DFT results

NbScO<sub>4</sub> (Cmmm, #65), applied [001]–[100] shear of +4.5%
functional: DFT (PBE)
mean electron mass: 0.88 electron masses

Ge2Bi2Te5 (Cm)
functional: DFT (PBE)
remark: doubtful: the gap is so narrow that the bands may be inverted
mean electron mass: 0.18 electron masses

Ca<sub>2</sub>NF (P-3m1, #164)
functional: r2SCAN meta-GGA
mean electron mass: 0.39 electron masses

MoWSSe<sub>3</sub> (Pmn2<sub>1</sub>, #31), biaxially strained by +1% in the (010) plane
functional: GFN1-xTB (tight binding)
mean electron mass: 0.79 electron masses

LiNbO3-type TaLiO<sub>3</sub>, biaxially strained by +1.2% in the (0001) plane
functional: DFT (PBE)
remark: doubtful
mean electron mass: 1.00 electron masses

ordered GaTe<sub>0.5</sub>Se<sub>0.5</sub> (P-6m2, #187), -0.8% uniaxial strain parallel to [11-20]
functional: PBE+D3(BJ)
remark: doubtful: the gap is so narrow that the bands may be inverted
mean electron mass: 0.07 electron masses

Sn<sub>2</sub>ScKO<sub>6</sub> (Amm2, #38)
functional: DFT (PBE)
mean electron mass: 0.22 electron masses

Mo<sub>3</sub>WSe<sub>2</sub>Te<sub>6</sub> (Cm, #8), -1.5% uniaxial strain parallel to [010]
functional: rev-vdW-DF2
remark: doubtful
mean electron mass: 0.52 electron masses

InGa4AlN6 (P3m1)
functional: DFT (PBE)
mean electron mass: 0.15 electron masses

Sc2In2Al3N7 (R3m), -3% biaxial strain in the (0001) plane
functional: DFT (PBEsol)
mean electron mass: 0.47 electron masses

In<sub>2</sub>ScYN<sub>4</sub> (P2/m, #10)
functional: r2SCAN meta-GGA
mean electron mass: 0.47 electron masses

Sn<sub>3</sub>Pb<sub>4</sub>S<sub>5</sub>Se<sub>2</sub> (R3m, #160)
functional: LAK
remark: doubtful
mean electron mass: 0.17 electron masses